Simulation summary

compound, space group, case, method, electron affinity χ [eV]
rhombohedral AgBiS₂, "R-3m, no. 166", "(11-20)-oriented surface, 8.0 Å film", r2SCAN+rVV10, 3.82